compound	case	method	remark	calculated gap of the cell at Γ (in the product) [eV]
sp²-bonded amorphous BN	reaction B-N + HBr → B-Br + H-N of one molecule with one B-N bond, at one 1.46 Å bond picked as typical, with the attacked B bonded to 3 N, and the leaving N to 3 B at angles of 121° and 129° to the bond	r2SCAN+rVV10	the glass is a bond-switching model; the molecule splits at another bond first; the attacked bond doesn't fully break	2.51